First-principles data

When body-centered cubic Ag is calculated with WC (remark: doubtful: it includes the strain energy of another functional's geometry), the energy with respect to the hexagonal close-packed structure is 25.45 meV atom⁻¹.